DFT results

DFT-PBEsol predicts that ordered Ga0.75Al0.25P (Cm, monoclinic) has a directional harmonic mean hole mass ⟨1/mh*⟩⁻¹ of 0.237 m0.
revPBE predicts that ordered Ge0.25Si0.75C (P3m1, trigonal) (external pressure of 10 GPa) has a directional harmonic mean hole mass ⟨1/mh*⟩⁻¹ of 0.635 m0.
DFT (LDA) predicts that Hf2ZrS6 (P-3m1, trigonal) (under +1.5% shear between [11-20] and [1-100]) has a directional harmonic mean hole mass ⟨1/mh*⟩⁻¹ of 0.619 m0.
DFT (LDA) predicts that Cu2CdO4 (I41/a) (remark: doubtful: the gap is so narrow that the bands may be inverted) has a directional harmonic mean hole mass ⟨1/mh*⟩⁻¹ of 2.832 m0.